Formula, Symmetry, Theory, Hole effective mass (harmonic mean over directions) [m_e]
Sc5YN6, P4/mmm, DFT (r2SCAN), 0.349